Simulation summary

| Formula | Space group | Case | Theory | Computed band gap [eV] | experiment |
|---|---|---|---|---|---|
| Na<sub>2</sub>YBiTe<sub>3</sub>Se | Pm, no. 6 | +2% biaxial strain parallel to (010), zero out-of-plane strain | r²SCAN | 1.93 | - |
| Ag<sub>3</sub>Al | Pmm2, no. 25 | - | r²SCAN | 0.00 | - |
| FePt<sub>2</sub>Ni | P4/mmm, no. 123 | +0.5% equibiaxial strain in (001) | HSE | 0.00 | - |
| BiCuSeO | P4/nmm, no. 129 | under 12 GPa | M05-2X | 4.43 | BiCuSeO (ZrSiCuAs type, P4/nmm) at ambient pressure: band gap = 0.8 eV (indirect) |
| MgGe<sub>2</sub>O<sub>5</sub> | Cmcm, no. 63 | - | HISS | 5.42 | - |
| ordered In<sub>0.5</sub>Al<sub>0.5</sub>N | R3m, no. 160 | +1.5% equibiaxial strain in (10-10) | HSE | 1.74 | In0.5Al0.5N (alloy, wurtzite, P63mc): optical gap = 2.56 eV (film, sputtered on sapphire, degenerate n-type 10^20-10^21 cm-3, Burstein-Moss shifted) |
| NiSi<sub>2</sub> (nickel disilicide) | I4/mcm, no. 140 | lattice parameters set to NiAl<sub>2</sub> values | HISS | 0.00 | - |
| AlBAsSb | Pmm2, no. 25 | +1.5% strain applied along the [001] axis | HSE | 0.00 | - |
| RbNa<sub>2</sub>CuS<sub>2</sub> | I4/mmm, no. 139 | - | HSE | 3.09 | - |
| SrIn<sub>2</sub>I<sub>4</sub> | C2/m, no. 12 | -1.6% equibiaxial strain in (010) | HSE | 2.70 | - |
| Li<sub>5</sub>CuO<sub>4</sub> | C2/m, no. 12 | -0.5% equibiaxial strain in (100) | r²SCAN | 1.41 | - |
| Mo2PtNi | Pmm2 | on the lattice of Mo2PtAg | BEEF-vdW | 0.00 | - |
| BaSrScNbO<sub>6</sub> | Cm, no. 8 | - | r2SCAN+D3(BJ)-ATM | 3.40 | - |
| Hg<sub>3</sub>ZnS<sub>3</sub>Te | Pm, no. 6 | lattice parameters set to Cd<sub>3</sub>ZnS<sub>3</sub>Te values | HISS | 0.97 | - |
| TaNbNi<sub>4</sub>Al<sub>6</sub> | I4/mmm, no. 139 | - | r2SCAN+rVV10 | 0.00 | - |
| ordered In<sub>0.2</sub>Ga<sub>0.8</sub>P | I-4, no. 82 | - | optB88-vdW | 1.40 | - |